Calculated properties

Nb2VSn [No. 40] / r²SCAN (remark: doubtful) / DOS within ~0.4 eV of E_F: 1.043 states/eV per atom
(010)-oriented SnSiO4 surface [No. 65], 12.9 Å thick film / HSE06@PBE / electron affinity χ: 5.17 eV